Calculated properties

NdCr₁₉O₄₈ [#146], temperature: 150 by r2SCAN+U (remark: without scattering by spins) -> largest eigenvalue of κ_lat (r2SCAN+U, phonon BTE, T = 150 K) 1.33 W m-1 K-1, r2SCAN+U BTE mean phonon thermal conductivity at 150 K neglecting phonon-isotope scattering 1.23 W m-1 K-1, r2SCAN+U phonon thermal conductivity in the a direction at 150 K from Boltzmann transport theory 1.33 W m-1 K-1, r2SCAN+U phonon thermal conductivity in the b direction at 150 K from the Boltzmann transport equation 1.33 W m-1 K-1, κ_ph ∥ c (150 K, BTE, r2SCAN with Hubbard U) 1.03 W m-1 K-1